* VRh3/BP(001) contact: r2SCAN with HSE06 band edges (remark: this method failed its lab check) electron barrier 1.40 eV, hole barrier 0.55 eV
* Si(110)/Rb2PtC2(10-10) stack: r2SCAN+rVV10 with HSE06 band edges valence offset (film less substrate) -0.53 eV, conduction offset (film less substrate) -0.90 eV
* Nb3Mo on amorphous ZrO2: r²SCAN (remark: a learned potential made the glass; this method failed a lab check: effective work function on HfO₂) effective work function 3.941 eV
* NbSi2 on InGaAs2(001): r²SCAN interface energy 1.44 J/m²